DFT results

formula & system & functional & remark & domain-wall motion barrier without the defect, for the same wall area [eV] \\
\hline
Al_Zn substitutional defect at the 180° DW on (10-10) in wz-ZnO & the zigzag inversion boundary IDB*, charge +1, one defect per 101 Å² of wall, wall moving held flat & PBEsol on r2SCAN+rVV10 geometries & not checked against measurements & 1.460 \\